{"formula": "O-site N with added F close to the a-Al2O3/a-InGaZnO4 interface", "case": "at a depth of 2.5 Å in amorphous InGaZnO4 from interface 1", "xc": "r2SCAN", "remark": "one site in one model; the glass itself may hold the carrier; includes a wider rearrangement of the stack; the same calculation in HSE06 missed its lab check", "transition level above valence band of amorphous InGaZnO4 (+2/+1) [eV]": 0.32}
{"formula": "interstitial oxygen near the interface between amorphous SiO2 and the underlying amorphous InGaZnO4", "case": "within amorphous InGaZnO4 at 6.2 Å from interface 2, bonding changes from 1 In + 1 O + 1 Zn at charge +2 to 2 Ga + 1 In + 1 Zn at charge -2", "xc": "HISS", "remark": "one site in one model; a metastable level in HSE06; not converged with the cell's size; an unsure charge correction; the same calculation in HSE06 missed its lab check", "transition level above valence band of amorphous InGaZnO4 (+2/+1) [eV]": 2.02}
{"formula": "oxygen vacancy near the a-HfO2/a-InGaZnO4 interface", "case": "d = 0.0 Å from interface 1 into a-HfO2, first shell 2 Hf / 1 In / 1 Zn", "xc": "TASK", "remark": "one site in one model; a metastable level in HSE06; includes a wider rearrangement of the stack; not converged with the cell's size; the same calculation in HSE06 missed its lab check", "transition level above valence band of amorphous InGaZnO4 (+1/0) [eV]": 2.00}